Computed values

At the r²SCAN+rVV10//rev-vdW-DF2 level, the reaction Ir(CH2CHCHCH2)(Cp)* + O* → Ir(CH2CHCHCH2)* + cyclo[CH(O)CHCHCHCH]* on Ir(211) precovered with 7.7 O per nm² (1.82 nm² surface supercell) (remark: the same calculation in rev-vdW-DF2 missed its lab check on clean surfaces' barriers; the path's real top is probably higher; only an estimate, as no saddle converged) shows an activation barrier from the separately adsorbed reactants of 3.37 eV.
According to r²SCAN+rVV10//rev-vdW-DF2, the reaction Mo(acac)3* + O* → Mo(acac)2* + CH3C(O)2CHC(CH3)O* on Mo(110) precovered with 6.8 O per nm² (1.75 nm² cell, acac: acetylacetonate) (remark: the same calculation in rev-vdW-DF2 missed its lab check on clean surfaces' barriers; a lower path, on which other bonds change too, may exist) has an activation barrier from the separately adsorbed reactants of 1.91 eV.
At the RPBE//rev-vdW-DF2 level, the reaction Ru(CH3CH(CH2)CH3)Cl3* + H* → RuCl3* + CH3CH(CH3)CH3* on Al/Ru-terminated RuAl(110) shows an activation barrier from the separately adsorbed reactants of 0.80 eV.
According to r²SCAN+rVV10//rev-vdW-DF2, the reaction Ni(tmeda)Cl* + Al(CH3)3Cl* → Ni(tmeda)(CH3)Cl* + Al(CH3)2Cl* on Al-terminated NiAl(100) (tmeda: tetramethylethylenediamine) (remark: the same calculation in rev-vdW-DF2 missed its lab check; a bond is so stretched that an adsorbate may be little more than its pieces; close to its periodic image, so may depend on the cell's size; the barrier may be far too high, as the path may not begin at the reactant's lowest pose; only an estimate, as no saddle converged) has an activation barrier from the separately adsorbed reactants of 1.03 eV.
At the r²SCAN+rVV10//rev-vdW-DF2 level, the reaction Al(CH3CH(CH2)CH3)2* + ZrCl4* → Al(CH3CH(CH2)CH3)2Cl* + ZrCl3* on Al-terminated D023-ZrAl3(110) (remark: the same calculation in rev-vdW-DF2 missed its lab check; further bonds break past the saddle) shows an activation barrier from the separately adsorbed reactants of 1.12 eV.
According to optB88-vdW//rev-vdW-DF2, the reaction Ru(Me-amd)2(CO)2* + H* → Ru(Me-amd)(CO)2* + HMe-amd* on Ru(10-15) precovered with 11.8 H per nm² (1.69 nm² cell, HMe-amd: N,N'-dimethylacetamidine, Me-amd: N,N'-dimethylacetamidinate) (remark: the same calculation in rev-vdW-DF2 missed its lab check on clean surfaces' barriers; an adsorbed state may be short-lived; the barrier may be far too high, as the path may not begin at the reactant's lowest pose; the barrier may be too low, as DFT didn't follow the whole path; DFT didn't follow the whole path) has an activation barrier from the separately adsorbed reactants of 1.97 eV.
At the r²SCAN+rVV10//rev-vdW-DF2 level, the reaction Rh(hfac)(CO)2* + O* → Rh(hfac)(CO)* + CO2* on Rh(111) precovered with 7.6 O per nm² (1.57 nm² cell, hfac: hexafluoroacetylacetonate) (remark: the same calculation in rev-vdW-DF2 missed its lab check on clean surfaces' barriers; the layer rearranges into a higher form than its reference, and a lower one may exist; the layer has a lower arrangement that the search missed; the search may have missed a lower arrangement of the layer; the barrier may be too low, as DFT didn't follow the whole path; DFT didn't follow the whole path; the slab's lower magnetic state isn't used) shows an activation barrier from the separately adsorbed reactants of 1.46 eV.
At the r²SCAN+rVV10//rev-vdW-DF2 level, the reaction MoF6* + H* → MoF5* + HF* on Mo/Si-terminated tetragonal MoSi2(110) (remark: the same calculation in rev-vdW-DF2 missed its lab check; the saddle is only one stage's, and another may be higher; a lower path, on which other bonds change too, may exist; DFT didn't follow the whole path; the saddle is mainly another motion than the bond's breaking) shows an activation barrier from the separately adsorbed reactants of 1.40 eV.